Crystal & Symmetry & Case & Functional & Calculated VBM–CBM gap [eV] & experiment \\
\hline
YPt3Al2 & P63/mmc, hexagonal & - & DFT (r2SCAN) & 0.00 & - \\
Hf24InSi15 & Imm2, orthorhombic & - & DFT (r2SCAN) & 0.00 & - \\
TiPo & P63/mmc, hexagonal & - & DFT (r2SCAN) & 0.00 & - \\
perovskite SrSnO3 & Pnma, orthorhombic & - & hybrid DFT (HSE06) & 3.64 & band gap = 4.16 eV \\
Y7ZrNb8O32 & P1 & - & r²SCANh & 1.10 & - \\
Zr3Sb & I-4 & - & r²SCAN+rVV10 & 0.00 & - \\
HgZn2Te3 & Imm2, orthorhombic & - & hybrid DFT (HSE06) & 1.38 & - \\
Mg3Sb2 & P-3m1 & - & hybrid DFT (HSE06) & 0.59 & band gap = 0.82 eV (hexagonal) \\
MgHg2Te3 & Cc, monoclinic & start: r²SCAN & GW (G₀W₀@r²SCAN) & 1.21 & - \\
In5As3S3 & Pmm2 & - & G0W0 with spin-orbit coupling & 1.14 & - \\
Mg8HgCd3S12 & P1 & - & r²SCANh & 3.33 & - \\
CuCdGaS3 & C2221, orthorhombic & - & hybrid DFT (HSE06) & 1.93 & - \\
Sr2SiTe2Se2 & P21/m, monoclinic & - & DD-r²SCANH with spin-orbit coupling & 2.16 & - \\
HfGeO4 & I41/amd, tetragonal & - & an optimally tuned hybrid with spin-orbit coupling & 7.19 & - \\
CaCrTeO6 & P-31c, trigonal & - & r²SCAN+rVV10 & 0.85 & - \\
Gd(SH)S & R-3m & - & hybrid DFT (HSE06) & 3.58 & - \\